Simulation summary

| compound | symmetry | system | method | result |
|---|---|---|---|---|
| Zn2STe | P3m1 | -3% biaxial strain in the (0001) plane | PBE | volume per atom 24 Å3/atom |
| L12 Ir$_{3}$Zr | - | - | LDA+SOC | DOS near E$_{F}$ (about ±0.2 eV) 0.696 states/eV per atom; mean Fermi speed 4.986 10⁵ m/s |